DFT results

| Formula | Symmetry | Method | Volume per atom [Å3/atom] |
|---|---|---|---|
| strontium nickel oxide SrNi$_2$O$_5$ | C2/c | r²SCAN+rVV10 | 11.8 |